| formula | symmetry | system | theory | remark | result |
|---|---|---|---|---|---|
| Y₃RuO₆ | R3̄ | - | Boltzmann equation in r²SCAN | without scattering by spins | ratio of the lattice thermal conductivity in r2SCAN at 300 K in the best direction to that in the worst 1.3; lattice thermal conductivity in r2SCAN at 300 K in the worst direction 6.23 W/(m K); mean lattice thermal conductivity at 300 K by the Boltzmann equation in r2SCAN 7.64 W/(m K) |
| TaVPt₄ | Pmmm | - | r2SCAN meta-GGA | - | formation energy -0.70 eV/atom |
| Ba₂HfTe₄ | Pbam | temperature: 900, bands: hse06, carriers: electrons, doping: 19 | r²SCAN's bands fitted to HSE06's (with spin-orbit coupling) | - | band gap of the bands used, in HSE06 with spin-orbit coupling 0.83 eV |
| Re₃B | R3̄c | - | r²SCAN, with independent particles | - | film's extinction coefficient k at 248 nm 3.23; film's refractive index n at 248 nm 2.64 |
| Sn₆GeAs₇ | R3̄ | - | r2SCAN meta-GGA | - | density 6.71 g/cm³; energy above competing phases 63 meV/atom; cohesive energy 3.12 eV/atom; states at Fermi level 0.31 per eV per atom |
| LuFe₃CoAs₁₂ | R3̄ | - | r2SCAN meta-GGA | - | volume 16.5 Å³/atom |
| Ca₅IBr₄F₅ | P4/n | - | HSE06 hybrid DFT | - | calculated least direct gap 6.19 eV; calculated band gap with spin-orbit coupling 5.93 eV |
| La₂FeN₂ | I4/mmm | - | r2SCAN meta-GGA | - | formation energy -1.20 eV/atom |